r2SCAN+D3(BJ) run on BiSb2GaTe6 (Cm, monoclinic), two-dimensional crystal, 3-layer-thick film finished: ionization potential = 4.93 eV
DFT-HSE06 run on Sc2Zr2O7 (C2/m), (110) surface, 5.3 Å film finished: ionization potential = 7.64 eV
DFT-HSE06 run on BeZn3S2Se2(11-20) surface (R3m, rhombohedral), d_slab = 5.7 Å finished: ionization potential = 6.60 eV
DFT-PBEsol run on La2AgP2O(1 1 0) surface (C2/m, monoclinic), d_slab = 4.0 Å finished: ionization potential = 2.80 eV
r2SCAN+D3(BJ) run on GeSbSe (C2/m, monoclinic), two-dimensional crystal, 1 layer thick finished: ionization potential = 4.75 eV
DFT-HSE06 run on InSnI3(1 1 0) surface (C2/m, monoclinic), d_slab = 8.6 Å finished: ionization potential = 6.00 eV
TM run on HgZnS2(1 0 0) surface (Pna21, orthorhombic), d_slab = 10.2 Å finished: ionization potential = 5.78 eV
r2SCAN+rVV10 run on Sn2SSe (Pmc21, orthorhombic), two-dimensional crystal, 1 layer thick finished: ionization potential = 4.77 eV
HSE12 run on MgS(1 0 0) surface (P42/mnm, tetragonal), d_slab = 10.2 Å finished: ionization potential = 7.57 eV
DFT (LDA) run on matlockite-type YOCl(1 0 0) surface, d_slab = 9.7 Å finished: ionization potential = 6.21 eV
SOGGA run on HgGeS, (11-20) thin film, thickness ≈ 9 Å, Pb substituted for the outermost Ge finished: ionization potential = 4.08 eV
HISS run on LaSeCl(1 0 0) surface (Pnma, orthorhombic), d_slab = 15.0 Å finished: ionization potential = 6.62 eV
HSE12s run on ThS2(1 1 1) surface (Fm-3m, cubic), d_slab = 11.4 Å finished: ionization potential = 6.83 eV
DFT-r2SCAN run on Sr3PbTe4(1 1 0) surface (P4/mmm, tetragonal), d_slab = 6.6 Å finished: ionization potential = 4.85 eV
HISS run on VNbO4 (I41/a), (001) surface, 10.1 Å film finished: ionization potential = 7.06 eV
DFT-PBEsol run on K2PbSeTe(0 1 0) surface (P21/m, monoclinic), d_slab = 6.8 Å finished: ionization potential = 3.94 eV
r2SCAN+D4 run on LiCl(1 1 0) surface (P42/mnm, tetragonal), d_slab = 11.6 Å finished: ionization potential = 6.17 eV
DFT-PBEsol run on SrAgTeF (P4/nmm), (100) surface, 8.6 Å film finished: ionization potential = 3.26 eV
PBEsol+D3 run on Cs3Bi2Cl9(0001) surface (P321, trigonal), d_slab = 9.4 Å finished: ionization potential = 6.34 eV
DFT-r2SCAN run on ThNI, bromine at the iodine position (Br_I) in a sheet, 12.5% Br-doped finished: ionization potential = 6.20 eV
HISS run on WSSe (Pnma, orthorhombic), two-dimensional crystal, 2-layer-thick film finished: ionization potential = 5.68 eV
DFT-PBEsol run on YScN2(10-10) surface (R-3m, rhombohedral), d_slab = 3.8 Å finished: ionization potential = 3.52 eV
DFT-r2SCAN run on Cs2LiSb(0 1 0) surface (Cmcm, orthorhombic), d_slab = 13.1 Å finished: ionization potential = 2.46 eV
DFT-r2SCAN run on Na2UO4 (Pbam), (100) surface, 11.4 Å film finished: ionization potential = 5.97 eV